DFT results

Q: What does r2SCAN meta-GGA give for the recoil ejection of Si(OH) from the surface of amorphous Si2N2O with 1.7 NH2, 3.4 OH and 3.4 NH per nm² (outward-normal kick to the whole Si(OH) group, 1 Si-O and 2 Si-N bonds to the surface, Si 2.26 Å below the highest atom, 1.18 nm² cell, 0 K) (remark: a learned potential made the glass)?
A: The average net atomic charge (Bader) per N atom bonded to it before the recoil is applied is -1.99 e and the average net atomic charge (Bader) per O atom bonded to it before the recoil is applied is -1.63 e.